Calculated properties

Within HSE06 on r2SCAN geometries, an H atom (neighbours Zn at 1.65 Å (which has 3 O), Ga at 1.70 Å (4 O); nearest O at 2.43 and 2.44 Å) at an O vacancy holding one H (charge 0; as H on metal; the missing O was bonded to 1 In, 1 Ga and 1 Zn; nearest metals Zn at 1.4 Å, Ga at 2.0 Å, In at 3.0 Å, In at 3.2 Å and Ga at 3.3 Å) in amorphous InGaZnO4 (cooled at 270 K/ps) (remark: not checked against measurements; a learned potential made the glass; it may ionize in a larger cell; this form is never the stable one in HSE06) is found to have an isotropic ¹H hyperfine coupling of 11 MHz, a principal ¹H hyperfine value (smallest in size) of 9.7 MHz, a principal ¹H hyperfine value (middle in size) of 10.4 MHz and a principal ¹H hyperfine value (largest in size) of 12.9 MHz.

Within LAK on r2SCAN geometries, an H atom (neighbours Ga at 1.58 Å (which has 3 O), Ga at 1.73 Å (5 O); nearest O at 2.46 and 2.48 Å) at an O vacancy holding one H (charge 0; as H on metal; the missing O was bonded to 3 Ga; nearest metals Ga at 2.2 Å, Ga at 2.4 Å, Ga at 2.6 Å, Ga at 3.1 Å and Ga at 3.3 Å) in a-Ga$_2$O$_3$ (remark: not checked against measurements; a learned potential made the glass; this form is never the stable one in HSE06) is found to have an isotropic ¹H hyperfine coupling of 10.7 MHz, a principal ¹H hyperfine value (smallest in size) of 9.4 MHz, a principal ¹H hyperfine value (middle in size) of 10.3 MHz and a principal ¹H hyperfine value (largest in size) of 12.5 MHz.

Within HSE06 on r2SCAN geometries, an H atom (nearest O at 0.989 and 2.92 Å; its O has Ga at 1.90 Å (which has 5 O), Ga at 1.96 Å (4 O)) at an O vacancy holding two H (charge +1; as one H on metal and a hydroxyl; the missing O was bonded to 3 Ga; nearest metals Ga at 1.8 Å, Ga at 1.9 Å, Ga at 2.3 Å, Zn at 2.8 Å and Ga at 3.0 Å) in amorphous Ga-Zn oxide (Ga:Zn = 5:1) (remark: not checked against measurements; a learned potential made the glass; this form is never the stable one in HSE06) is found to have an isotropic ¹H hyperfine coupling of -14.7 MHz, a principal ¹H hyperfine value (smallest in size) of 29.9 MHz, a principal ¹H hyperfine value (middle in size) of -35.0 MHz and a principal ¹H hyperfine value (largest in size) of -38.9 MHz.

An H atom (neighbours Ga at 1.63 Å (which has 3 O), Ga at 1.84 Å (3 O); nearest O at 2.65 and 2.76 Å) at an O vacancy holding one H (charge 0; as H on metal; the missing O was bonded to 3 Ga; nearest metals Ga at 1.6 Å, Ga at 1.9 Å, Ga at 2.1 Å, Ga at 3.6 Å and Ga at 3.6 Å) in amorphous gallium zinc oxide with an atomic Ga:Zn ratio of 2:1 was studied in HSE06 on r2SCAN geometries (remark: not checked against measurements; a learned potential made the glass; this form is never the stable one in HSE06), where its isotropic ¹H hyperfine coupling equals 115 MHz, its principal ¹H hyperfine value (smallest in size) equals 104 MHz, its principal ¹H hyperfine value (middle in size) equals 107 MHz and its principal ¹H hyperfine value (largest in size) equals 134 MHz.

Within HSE06 on r2SCAN geometries, an H atom (neighbours Zn at 1.60 Å (which has 3 O), Zn at 1.70 Å (3 O); nearest O at 2.72 and 2.73 Å) at an O vacancy holding one H (charge 0; as H on metal; the missing O was bonded to 4 Zn; nearest metals Zn at 1.7 Å, Zn at 2.1 Å, Zn at 2.2 Å, Zn at 2.7 Å and Ga at 3.2 Å) in amorphous gallium zinc oxide with an atomic Ga:Zn ratio of 1:5 (remark: not checked against measurements; a learned potential made the glass; it may ionize in a larger cell; this form is never the stable one in HSE06) is found to have an isotropic ¹H hyperfine coupling of 53.3 MHz, a principal ¹H hyperfine value (smallest in size) of 48.1 MHz, a principal ¹H hyperfine value (middle in size) of 48.4 MHz and a principal ¹H hyperfine value (largest in size) of 63.4 MHz.